We ran AM05 on MoRh (space group Pmma) (remark: doubtful: it includes the strain energy of another functional's geometry) and found that its ΔE_f is -0.20 eV per atom.
We ran rVV10 on ordered TiBr2.5I0.5 (space group #38) and found that its G_H is 9.67 GPa, its Young's modulus (Voigt–Reuss–Hill average) is 24.42 GPa and its Hill-averaged Poisson ratio is 0.263.